Formula & Space group & Case & Functional & Result & experiment \\
\hline
Yb4Bi2O & I4/mmm & - & SevenNet-l3i5 (machine-learned potential) & elastic stiffness constant C44 15.55 GPa; max. Γ phonon freq. (computed cell) 287.0 cm⁻¹; polycrystalline Poisson's ratio ν (Hill average) 0.309; polycrystalline longitudinal sound velocity 2.836 km/s; S-wave velocity of the polycrystalline material 1.491 km/s; θD^el 168.4 K & - \\
Ta2Zr2In2AlGa & P4mm & 1 + 1 superlattice & PET-OMAD-S (machine-learned potential) & elastic stiffness constant C44 90.94 GPa; polycrystalline Poisson's ratio ν (Hill average) 0.362; polycrystalline longitudinal sound velocity 4.251 km/s; S-wave velocity of the polycrystalline material 1.978 km/s; θD^el 250.5 K & - \\
Ti4Ag & I4/mmm & - & EAM (force field) & elastic stiffness constant C44 51.08 GPa; max. Γ phonon freq. (computed cell) 270.4 cm⁻¹; polycrystalline Poisson's ratio ν (Hill average) 0.353; polycrystalline longitudinal sound velocity 5.037 km/s; S-wave velocity of the polycrystalline material 2.400 km/s; θD^el 307.2 K & - \\
ordered Hf0.5Zr0.5N & P63/mmc, #194 & - & PET-OMat-S (machine-learned potential) & elastic stiffness constant C44 161.1 GPa; polycrystalline Poisson's ratio ν (Hill average) 0.225; polycrystalline longitudinal sound velocity 6.591 km/s; S-wave velocity of the polycrystalline material 3.925 km/s; θD^el 565.6 K & - \\
AgInS2 & R-3m, #166 & - & r2SCAN & elastic stiffness constant C44 9.14 GPa; polycrystalline Poisson's ratio ν (Hill average) 0.378; polycrystalline longitudinal sound velocity 4.161 km/s; S-wave velocity of the polycrystalline material 1.840 km/s; θD^el 228.0 K & AgInS2 (chalcopyrite, I-42d): Debye temperature = 201 K \\
Mn6CoNi & P-6m2, #187 & superlattice period 1 + 1 & MEAM (force field) & elastic stiffness constant C44 35.13 GPa; polycrystalline Poisson's ratio ν (Hill average) 0.362; polycrystalline longitudinal sound velocity 5.225 km/s; S-wave velocity of the polycrystalline material 2.432 km/s; θD^el 355.8 K & - \\
LaRuGe & P4/nmm, #129 & - & MACE-MPA-0 (machine-learned potential) & elastic stiffness constant C44 25.73 GPa; polycrystalline Poisson's ratio ν (Hill average) 0.226; polycrystalline longitudinal sound velocity 3.832 km/s; S-wave velocity of the polycrystalline material 2.280 km/s; θD^el 266.5 K & - \\
Fe3Pd4Ni & I4/mmm, #139 & - & EAM (force field) & elastic stiffness constant C44 84.11 GPa; polycrystalline Poisson's ratio ν (Hill average) 0.363; polycrystalline longitudinal sound velocity 4.871 km/s; S-wave velocity of the polycrystalline material 2.260 km/s; θD^el 319.8 K & - \\
Ca4LaLuGe2N2 & P4/mmm, #123 & superlattice period 1 + 1 & SevenNet-0 (machine-learned potential) & elastic stiffness constant C44 37.60 GPa; polycrystalline Poisson's ratio ν (Hill average) 0.266; polycrystalline longitudinal sound velocity 4.885 km/s; S-wave velocity of the polycrystalline material 2.760 km/s; θD^el 325.4 K & - \\
ordered CaSnAs0.5P0.5 & P4mm, #99 & - & PET-OMAD-S (machine-learned potential) & elastic stiffness constant C44 9.38 GPa; polycrystalline Poisson's ratio ν (Hill average) 0.311; polycrystalline longitudinal sound velocity 3.992 km/s; S-wave velocity of the polycrystalline material 2.092 km/s; θD^el 236.2 K & - \\
WPtCu & P4/nmm, #129 & - & MACE-MPA-0 (machine-learned potential) & elastic stiffness constant C44 72.57 GPa; polycrystalline Poisson's ratio ν (Hill average) 0.333; polycrystalline longitudinal sound velocity 4.228 km/s; S-wave velocity of the polycrystalline material 2.117 km/s; θD^el 288.6 K & - \\
ordered Mo0.5W0.5Ni3 & P4/mmm, #123 & superlattice period 1 + 1 & MACE-MPA-0 (machine-learned potential) & elastic stiffness constant C44 124.4 GPa; polycrystalline Poisson's ratio ν (Hill average) 0.339; polycrystalline longitudinal sound velocity 5.418 km/s; S-wave velocity of the polycrystalline material 2.671 km/s; θD^el 388.5 K & - \\